Calculated properties

With HSE06 with spin–orbit coupling, we obtain for conduction-band electrons in ammonium lanthanum sulfate (NH4La(SO4)2) [P2_1/m] a Seebeck coefficient at 900 K (doping 1e+21 per cm³) of -194 μV/K.
Calculations on valence-band holes in Bi2Ge3Se6 [R3m] with r²SCAN with spin–orbit coupling (remark: The undoped crystal's own electrons and holes change the coefficient by 10 μV/K or more up to 10²⁰ per cm³ at 300 K, up to 10²¹ at 600 K and up to 10²¹ at 900 K, and the second set's often at heavier doping and lower temperature too. Those values, of which some even have their sign reversed, hang on the overlap, and on giving electrons and holes the same relaxation time. r2SCAN can close a real gap. HSE06 gives these bands no gap) yield a Seebeck coefficient at 900 K (doping 1e+20 per cm³) of -9 μV/K.
With HSE06 with spin–orbit coupling, we obtain for conduction-band electrons in Cu2LaO2S2Y [P4mm] a Seebeck coefficient at 900 K (doping 1e+20 per cm³) of -174 μV/K and a Seebeck coefficient at 900 K (doping 1e+21 per cm³) of -91 μV/K.
With HSE06 with spin–orbit coupling, we obtain for conduction-band electrons in GaInO7Zn4 [P6_3/mmc] a Seebeck coefficient at 900 K (doping 1e+18 per cm³) of -460 μV/K, a Seebeck coefficient at 900 K (doping 1e+19 per cm³) of -266 μV/K and a Seebeck coefficient at 900 K (doping 1e+20 per cm³) of -100 μV/K.
Calculations on valence-band holes in Ba2Lu2O5 [P4/mmm] with HSE06 with spin–orbit coupling yield a Seebeck coefficient at 900 K (doping 1e+18 per cm³) of 849 μV/K, a Seebeck coefficient at 900 K (doping 1e+19 per cm³) of 651 μV/K, a Seebeck coefficient at 900 K (doping 1e+20 per cm³) of 454 μV/K and a Seebeck coefficient at 900 K (doping 1e+21 per cm³) of 264 μV/K.
With r²SCAN with spin–orbit coupling, we obtain for valence-band holes in B4MgOs3 [Cmcm] (remark: The undoped crystal's own electrons and holes change the coefficient by 10 μV/K or more up to 10²¹ per cm³ at 300 K, up to 10²¹ at 600 K and up to 10²¹ at 900 K, and the second set's often at heavier doping and lower temperature too. Those values, of which some even have their sign reversed, hang on the overlap, and on giving electrons and holes the same relaxation time. r2SCAN can close a real gap. HSE06 gives these bands no gap) a Seebeck coefficient at 900 K (doping 1e+18 per cm³) of 1 μV/K, a Seebeck coefficient at 900 K (doping 1e+19 per cm³) of 1 μV/K and a Seebeck coefficient at 900 K (doping 1e+21 per cm³) of -3 μV/K.
With HSE06 with spin–orbit coupling, we obtain for valence-band holes in hexagonal Cs2F6GaNa (remark: The holes are so heavy that they may hop rather than move in bands, which the calculation assumes) a Seebeck coefficient at 900 K (doping 1e+18 per cm³) of 938 μV/K, a Seebeck coefficient at 900 K (doping 1e+19 per cm³) of 739 μV/K, a Seebeck coefficient at 900 K (doping 1e+20 per cm³) of 541 μV/K and a Seebeck coefficient at 900 K (doping 1e+21 per cm³) of 344 μV/K.
Calculations on valence-band holes in ordered Sr0.5Ca0.5SnO3 [Pmn2_1] with HSE06 with spin–orbit coupling yield a Seebeck coefficient at 900 K (doping 1e+18 per cm³) of 838 μV/K, a Seebeck coefficient at 900 K (doping 1e+19 per cm³) of 639 μV/K, a Seebeck coefficient at 900 K (doping 1e+20 per cm³) of 441 μV/K and a Seebeck coefficient at 900 K (doping 1e+21 per cm³) of 246 μV/K.